- K$_3$Zn$_2$F$_9$ (P$\bar{3}$m1): r2SCAN meta-GGA μ_Zn 0.26 μB
- CaFeTeO$_6$ (P312): r2SCAN+U μ_Fe 3.39 μB
- LaAm$_4$N$_5$ (I4/m): r2SCAN meta-GGA μ_La 0.08 μB, μ_Am 5.47 μB
- BaBePuN3 (P21/m): r2SCAN meta-GGA μ_Pu 3.04 μB
- Pd$_3$Pt$_3$In (P6$_3$/m): r2SCAN meta-GGA μ_Pd 0.15 μB, μ_Pt 0.14 μB
- Ba$_2$Mn(HPO$_4$)$_2$(H$_2$PO$_4$)$_2$ (P2$_1$/c): r2SCAN+U μ_Mn 4.29 μB
- ZrNi$_9$Zn$_2$ (R$\bar{3}$m): r2SCAN meta-GGA μ_Zr -0.08 μB
- CrFeB$_2$ (Amm2): r2SCAN meta-GGA μ_Cr 0.89 μB, μ_Fe 2.00 μB
- LiLa$_2$CrO$_6$ (P$\bar{1}$): r2SCAN+U μ_Cr 0.77 μB
- GdPaTe$_4$ (Imm2): r2SCAN+rVV10 μ_Gd 7.09 μB, μ_Pa 0.93 μB
- Ag$_2$CuNpO$_6$ (C2/m): r2SCAN+U μ_Ag -0.06 μB, μ_Cu 0.25 μB, μ_Np 0.15 μB
- SrPdNpSe$_3$ (P2$_1$/m): r2SCAN+rVV10 μ_Pd -0.07 μB, μ_Np 3.43 μB